First-principles data

With rVV10, we obtain for FeVP2S6 in C2, monoclinic a shortest S–neighbor distance in the first coordination shell of 2.048 Å and a maximum first-shell bond length around sulfur of 2.081 Å.